Simulation summary

At the B3LYP level, a neutral missing Sb atom in zinc-blende InSb in F-43m (calculated in a cell of 32 atoms) (remark: doubtful) shows a total spin magnetic moment of the cell of 1 μ_B.
At the r2SCAN+D3(BJ)-ATM level, a Zn atom occupying an Ag lattice site (site 2 of 4) in triclinic VAgO3 in P1 (1 of 8 replaced) shows a total spin magnetic moment of the cell of 1 μ_B and a highest spin magnetic moment among all atomic sites of 0.663 μ_B.
According to DFT (LDA), a neutral Cr interstitial in W2CrS4Se2 in P3m1 (36-atom cell) (remark: doubtful: the moment doesn't fit the electron count, so bands are partly filled on this k-mesh) has a total spin magnetic moment of the cell of 5.125 μ_B and a highest spin magnetic moment among all atomic sites of 3.737 μ_B.
According to r2SCAN+D3(BJ), a neutral missing Bi atom (site 1 of 2) in tetragonal Bi5AuCa8 in I-4 (calculated in a cell of 28 atoms) has a total spin magnetic moment of the cell of 1 μ_B and a highest spin magnetic moment among all atomic sites of 0.107 μ_B.
At the r2SCAN-L level, a Cu atom occupying a B lattice site in zinc-blende BP in F-43m (1 of 27 replaced) (remark: doubtful) shows a total spin magnetic moment of the cell of 0.294 μ_B and a highest spin magnetic moment among all atomic sites of 0.047 μ_B.
At the DFT (LDA) level, a neutral Co vacancy in CoCNO2H5Cl2 in C2/c (48-atom cell) (remark: doubtful: the moment doesn't fit the electron count, so bands are partly filled on this k-mesh) shows a total spin magnetic moment of the cell of 10.85 μ_B and a highest spin magnetic moment among all atomic sites of 2.660 μ_B.
At the DFT-PBEsol level, an Y atom occupying a Ta lattice site in rhombohedral double perovskite TaBiBa2O6 (1 of 4 replaced) (remark: doubtful) shows a total spin magnetic moment of the cell of 0.174 μ_B and a highest spin magnetic moment among all atomic sites of 0.016 μ_B.
According to BEEF-vdW, Gd substituting for Ba in Ba3W2O9 in R-3c (1 in 6) has a total spin magnetic moment of the cell of 6 μ_B and a highest spin magnetic moment among all atomic sites of 6.554 μ_B.